DFT results

SrAcAl₃O₇ (Cmm2, #35) / r2SCAN meta-GGA / mean Bader charge (Sr): 1.65 e / mean Bader charge (Al): 2.55 e / mean Bader charge (Ac): 2.34 e / mean Bader charge (O): -1.66 e
C₅H₄MnN₂O₅ (P2₁, #4) / HSE06 hybrid DFT / calculated band gap: 3.51 eV
HfTaSi (I4/mmm) / r2SCAN meta-GGA / interband ε2 (0.5 eV): 38 / interband ε2 (0.75 eV): 31 / interband ε2 (1 eV): 30 / interband ε2 (1.25 eV): 29 / interband ε2 (1.5 eV): 28 / interband ε2 (2 eV): 21
Sn₃Se₄ (C2/m, #12) / r²SCAN+rVV10 (remark: metallic, and in good metals electrons carry most of the heat) / bulk over shear modulus: 3.39 / longitudinal sound speed: 3.34 km/s / transverse sound speed: 1.54 km/s / mean sound speed: 1.73 km/s / Debye temperature: 171 K / minimum lattice thermal conductivity: 0.39 W/(m K)
KCrUO₆(NO₃) (P2₁/c, #14) / HSE06 hybrid DFT / calculated band gap: 3.93 eV
Pr₃Si₂S₈I (C2/c, #15) / r²SCAN shifted to the HSE06 gap / refractive index at 589 nm (at 24° from c): 2.51 / refractive index at 589 nm (along b): 2.52 / refractive index at 589 nm (at 16° from a): 2.54
MgCr2(PO4)2 (P-1) / HSE06 hybrid DFT / sizes of the largest moments within atomic spheres (Cr): 3.12 μB
KNpVCl₆ (P3̄1c, #163) / r²SCAN+U / quadrupole coupling size (V): 0.490 MHz / highest NQR line (V): 0.105 MHz / field gradient Vzz (Cl): -5.34 ×10²¹ V/m² / field gradient's asymmetry (Cl): 0.83 / quadrupole coupling size (Cl): 10.6 MHz / highest NQR line (Cl): 5.85 MHz